{"compound": "otherwise H-terminated Si(110)", "system": "band of the symmetric C-H stretch of CH3 bonded to Si (one mode per cell) at the reacting site after the step SiH3CH3(g) → SiH2CH3* + H* (at two bonded surface atoms (bare Si and bare Si)), in-plane cell area of 1.3 nm²", "method": "r²SCAN+rVV10", "remark": "the product may have lower forms", "band position (harmonic approximation) [cm⁻¹]": 3021, "fundamental frequency in the Morse oscillator model [cm⁻¹]": 2893, "harmonic frequency ω of the deuterated analog (D for H) [cm⁻¹]": 2169}
{"compound": "amorphous SiO2 surface with 4.1 OH groups per nm²", "system": "band of the Si-O stretch of OH bonded to Si (mixed with the bend of OH bonded to Si; the higher in wavenumber of 2 such; one mode per cell) at the reacting site after the step O-H* + SiMe3Cl → O-SiMe3* + HCl, in-plane cell area of 1.5 nm²", "method": "r²SCAN+rVV10", "remark": "such values missed their lab check in r2SCAN+rVV10; one small patch, and a learned potential made the glass; the product may have lower forms", "band position (harmonic approximation) [cm⁻¹]": 993}